Computed values

## intermetallic La5Cu4GaAl15 (space group I4mm)
DFT (r2SCAN) results
density: 4.78 g/cm³
energy relative to the most stable decomposition products: -4 meV atom⁻¹
E_coh per atom: 4.19 eV atom⁻¹
electronic density of states at the Fermi level N(EF): 0.22 per eV per atom

## manganese hafnium selenide Mn2HfSe4 (space group Cmmm)
r²SCAN+rVV10 results
density: 6.44 g/cm³
energy relative to the most stable decomposition products: 33 meV atom⁻¹
E_coh per atom: 4.65 eV atom⁻¹